Calculated properties

When the etch step (*O)3Si(CH3) + OH(g) → (*O)3Si(CH2•) + H2O(g) (OH• taking H) on α-cristobalite SiO<sub>2</sub>(101) slab terminated by 4.9 single Si–OH groups per nm² of surface (1.63 nm² supercell) is calculated with HSE06-D3(BJ)//r2SCAN+rVV10 with a CCSD(T) cluster correction (remark: not checked against measurements), the energy change on adsorption of the intact reactant (negative if bound) is -0.42 eV, the energy of the separated products relative to the separated reactants is -0.68 eV, the energy of reaction from infinitely separated reactants to surface-bound products prior to desorption is -1.29 eV and the E<sub>des</sub> of the gaseous product is 0.62 eV.
We ran r2SCAN+rVV10 on the etch step (*Si)2(*SiH)Si• + CH3F(g) → (*Si)2(*SiH)SiF + CH3(g) (the dangling bond taking F from CH3F) on (2×1)-reconstructed Si(100) surface with each dimer atom capped by a single H (1.18 nm² supercell) (remark: not checked against measurements) and found that its energy change on adsorption of the intact reactant (negative if bound) is -0.24 eV, its energy of the separated products relative to the separated reactants is -1.04 eV, its energy of reaction from infinitely separated reactants to surface-bound products prior to desorption is -1.16 eV and its E<sub>des</sub> of the gaseous product is 0.12 eV.